First-principles data

| Crystal | Space group | Case | Functional | Result |
|---|---|---|---|---|
| monoclinic ScSb3Se4Te2 | Cm | -3% uniaxial strain parallel to [010] | rev-vdW-DF2 | computed band gap 0.33 eV |
| Ag2S3 | Fdd2 | - | PBEsol | lattice constant a 12.06 Å; lattice constant b 16.36 Å; lattice constant c 4.518 Å; density 4.648 g/cm³; mean distance to the nearest neighbour 2.223 Å |
| trigonal RbFeGaF6 | P312 | [0001]–[1-100] shear strain: +2.4% | HSE06 | mean distance to the nearest neighbour 2.021 Å; shortest distance from Rb to its first shell of neighbours 2.807 Å; longest distance from Rb to its first shell of neighbours 2.887 Å |
| monoclinic NaZrPO5 | C2/c | - | HSE06+BSE | binding energy of the lowest direct exciton 1.683 eV; energy of the lowest bright exciton 4.668 eV; refractive index at 589 nm with excitons 1.854 |
| Mg2Pd2TeSeO12 | C2 | - | PBEsol | static dielectric constant 11.4 |
| URh2Ge2 | I4/mmm | +0.8% uniaxial strain along [100] | LDA | volume 16.5 Å³ per atom |
| Ruddlesden–Popper Sr3Ru2O7 | I4/mmm | biaxial ε∥ = -0.8%, (001) plane | PBEsol | density of states within about 0.4 eV of the Fermi level 0.574 states/eV per atom; spin polarisation near the Fermi level -0.61 %; largest spin moment on one atom 0.699 μB |
| monoclinic WPt3S8 | C2/m | - | HSE06 | computed band gap 0.00 eV |